Calculated properties

With HSE06, we obtain for tetragonal LaCaSi4 [No. 119] a calculated band gap of 0.0 eV.
Calculations on monoclinic VNO [No. 14] (keeping the NbNO lattice) with HSE06 yield a calculated band gap of 1.1 eV.
With HSE06, we obtain for rhombohedral Na2Li2SrP2 [No. 166] a calculated band gap of 1.8 eV.
With HSE12+SOC, we obtain for orthorhombic W2CSi [No. 25] a calculated band gap of 0.0 eV.
With LDA+SOC, we obtain for Li3NbS3Te [R3m] (-2% biaxial strain in the (0001) plane) a calculated band gap of 2.0 eV.
With PBEsol, we obtain for tetragonal Hf2RuNi [No. 123] a calculated band gap of 0.0 eV.
Calculations on trigonal Hg3Zn3S5Se [No. 156] with GLLB-SC yield a calculated band gap of 1.1 eV.
Calculations on monoclinic NaO2Cl [No. 15] (uniaxially strained by +1% along [001], zero transverse strain) with DD-RSH-CAM yield a calculated band gap of 7.3 eV.
With LDA, we obtain for Nb2Pt [I4/mcm] (at 3 GPa) a calculated band gap of 0.0 eV. Experiment gives Nb2Pt (P42/mnm) at ambient pressure a band gap of 0 eV (a metal, no gap).
With MS1, we obtain for rhombohedral RbRhSe2 [No. 160] (keeping the RbRhS2 lattice) a calculated band gap of 1.4 eV.
With N12, we obtain for trigonal Mg2CdZn3Se6 [No. 156] a calculated band gap of 0.0 eV.
With PBEsol, we obtain for hexagonal Zr4AsO2S [No. 187] a calculated band gap of 0.0 eV.